First-principles data

NiHg [Pm-3m, #221]; r²SCAN; DOS at the Fermi level (SOC included) 0.59 per eV per atom
AgAu2Zn2 [C2/m, #12]; r²SCAN; DOS at the Fermi level (SOC included) 0.23 per eV per atom
HfNi6Sb [P4/mmm, #123]; r²SCAN; DOS at the Fermi level (SOC included) 0.41 per eV per atom
HfCu7Al5 [Imm2, #44]; r²SCAN; DOS at the Fermi level (SOC included) 0.26 per eV per atom; SOC-corrected cohesive energy 4.24 eV per atom